First-principles data

Compound, Space group, Method, Result
Ga4BiAs3, P-43m, r²SCAN+rVV10, mean on-site force constant Φ_ii of Ga 139 N/m; mean on-site force constant Φ_ii of Bi 178 N/m; mean on-site force constant Φ_ii of As 160 N/m
LaAlGe, I41md, r²SCAN, mean on-site force constant Φ_ii of La 108 N/m; mean on-site force constant Φ_ii of Al 118 N/m; mean on-site force constant Φ_ii of Ge 119 N/m
Ca5CoO6, C2/m, r²SCAN+U, mean on-site force constant Φ_ii of Ca 163 N/m; mean on-site force constant Φ_ii of Co 88 N/m; mean on-site force constant Φ_ii of O 127 N/m
Li5NCl2, R-3m, r²SCAN, mean on-site force constant Φ_ii of Li 61 N/m; mean on-site force constant Φ_ii of N 155 N/m; mean on-site force constant Φ_ii of Cl 50 N/m
UH4C8O6, P-1, r²SCAN+rVV10, mean on-site force constant Φ_ii of U 773 N/m; mean on-site force constant Φ_ii of H 231 N/m; mean on-site force constant Φ_ii of C 801 N/m; mean on-site force constant Φ_ii of O 354 N/m
CdSO4, Cmcm, r²SCAN, mean on-site force constant Φ_ii of Cd 131 N/m; mean on-site force constant Φ_ii of S 1213 N/m; mean on-site force constant Φ_ii of O 358 N/m
cubic perovskite RbVF3, -, r²SCAN+U, mean on-site force constant Φ_ii of Rb 49 N/m; mean on-site force constant Φ_ii of V 246 N/m; mean on-site force constant Φ_ii of F 94 N/m
PbAlIO6, P312, r²SCAN, mean on-site force constant Φ_ii of Pb 77 N/m; mean on-site force constant Φ_ii of Al 309 N/m; mean on-site force constant Φ_ii of I 895 N/m; mean on-site force constant Φ_ii of O 242 N/m
SrPtIn, Pnma, r²SCAN, mean on-site force constant Φ_ii of Sr 70 N/m; mean on-site force constant Φ_ii of Pt 72 N/m; mean on-site force constant Φ_ii of In 87 N/m
BiTe, P-3m1, r²SCAN+rVV10, mean on-site force constant Φ_ii of Bi 75 N/m; mean on-site force constant Φ_ii of Te 65 N/m
MnSiO3 clinopyroxene, -, r²SCAN+U, mean on-site force constant Φ_ii of Mn 149 N/m; mean on-site force constant Φ_ii of Si 720 N/m; mean on-site force constant Φ_ii of O 313 N/m
ZrTi7N8, Fm-3m, r²SCAN, mean on-site force constant Φ_ii of Zr 324 N/m; mean on-site force constant Φ_ii of Ti 179 N/m; mean on-site force constant Φ_ii of N 229 N/m
RbLiSO4, P21/c, r²SCAN, mean on-site force constant Φ_ii of Rb 34 N/m; mean on-site force constant Φ_ii of Li 80 N/m; mean on-site force constant Φ_ii of S 1261 N/m; mean on-site force constant Φ_ii of O 361 N/m
Sr3Ge2B6O16, P-1, r²SCAN, mean on-site force constant Φ_ii of Sr 107 N/m; mean on-site force constant Φ_ii of Ge 627 N/m; mean on-site force constant Φ_ii of B 534 N/m; mean on-site force constant Φ_ii of O 357 N/m
Eu4As2O, I4/mmm, r²SCAN+rVV10, mean on-site force constant Φ_ii of Eu 80 N/m; mean on-site force constant Φ_ii of As 68 N/m; mean on-site force constant Φ_ii of O 109 N/m
hexagonal Mn5Si3, P63/mcm, r²SCAN, mean on-site force constant Φ_ii of Mn 167 N/m; mean on-site force constant Φ_ii of Si 184 N/m